Calculated properties

[PET-MAD-S 1.6 (machine-learned potential)] AlBN2 in P3m1, +2% biaxial strain in the (0001) plane, other dimensions held: E_strained − E_unstrained = 12.14 meV/atom, mean in-plane stress σ_∥ (positive = tensile) = 11.30 GPa
[GFN1-xTB (tight binding)] orthorhombic SiGe7 in Pmm2, sheared by +2.25% between the [100] and [010] axes: E_strained − E_unstrained = 1.056 meV/atom, shear stress τ = 0.627 GPa